compound; symmetry; theory; remark; mixing enthalpy with respect to Pmm2 BaPbTi2O6 and Pmm2 BaCaTi2O6 [meV atom⁻¹]
Ba2 Ca1 O12 Pb1 Ti4; No. 42; DFT (r2SCAN); doubtful: the cell and its end members may not have kept one structure; 1.195